Simulation summary

HSE06@PBE run on AgBr in Fm-3m, using the AgCl cell parameters finished: theoretical band gap = 1.96 eV; vs measured: unstrained AgBr (Fm-3m): band gap = 2.68 eV (indirect)